First-principles data

CdSnO3 (space group Pnma), temperature: 300, bands: hse06, carriers: electrons, doping: 19 by strained cells' stresses (r2SCAN) -> longitudinal elastic constant c_l (input to AMSET) 296 GPa
WHg2O4 (space group C2/c), temperature: 600, bands: hse06, carriers: holes, doping: 19 by strained cells' stresses (r2SCAN+U) -> longitudinal elastic constant c_l (input to AMSET) 91 GPa
AsTe2 (space group P21/c), temperature: 900, bands: hse06, carriers: electrons, doping: 19 by strained cells' stresses (r2SCAN+rVV10) -> longitudinal elastic constant c_l (input to AMSET) 36 GPa
BiRuTe (space group P21/c), temperature: 600, bands: hse06, carriers: holes, doping: 19 by strained cells' stresses (r2SCAN) -> longitudinal elastic constant c_l (input to AMSET) 199 GPa
Hg2As3P (space group P21), temperature: 600, bands: hse06, carriers: holes, doping: 19 by strained cells' stresses (r2SCAN) -> longitudinal elastic constant c_l (input to AMSET) 78 GPa
CsGaP2 (space group P21), temperature: 900, bands: hse06, carriers: electrons, doping: 19 by strained cells' stresses (r2SCAN) -> longitudinal elastic constant c_l (input to AMSET) 63 GPa
AlHg2AgTe4 (space group I-42m), temperature: 600, bands: hse06, carriers: holes, doping: 19 by strained cells' stresses (r2SCAN+rVV10) -> longitudinal elastic constant c_l (input to AMSET) 66 GPa
CuAu-ordered Ga2AsP (space group P-4m2) by strained cells' stresses (r2SCAN) -> longitudinal elastic constant c_l (input to AMSET) 150 GPa
HgMg2Te3 (space group P31), temperature: 900, bands: hse06, carriers: holes, doping: 19 by strained cells' stresses (r2SCAN) -> longitudinal elastic constant c_l (input to AMSET) 56 GPa
InRbAs4 (space group C2), temperature: 600, bands: hse06, carriers: electrons, doping: 19 by strained cells' stresses (r2SCAN+rVV10) -> longitudinal elastic constant c_l (input to AMSET) 40 GPa
CdZnSb4 (space group P212121) by strained cells' stresses (r2SCAN+rVV10) -> longitudinal elastic constant c_l (input to AMSET) 70 GPa
ScAgTe2 (space group P3m1), temperature: 900, bands: hse06, carriers: electrons, doping: 19 by strained cells' stresses (r2SCAN) -> longitudinal elastic constant c_l (input to AMSET) 71 GPa
half-Heusler ZrPdPb (space group F-43m), temperature: 900, bands: hse06, carriers: holes, doping: 19 by strained cells' stresses (r2SCAN) -> longitudinal elastic constant c_l (input to AMSET) 189 GPa
PbSn2GeTe4 (space group Cm), temperature: 600, bands: hse06, carriers: holes, doping: 19 by strained cells' stresses (r2SCAN+rVV10) -> longitudinal elastic constant c_l (input to AMSET) 64 GPa
ZnBa2N2 (space group I4/mmm), temperature: 600, bands: hse06, carriers: electrons, doping: 19 by strained cells' stresses (r2SCAN) -> longitudinal elastic constant c_l (input to AMSET) 91 GPa
Ag4WO5 (space group I-4), temperature: 600, bands: hse06, carriers: holes, doping: 19 by strained cells' stresses (r2SCAN+U) -> longitudinal elastic constant c_l (input to AMSET) 44 GPa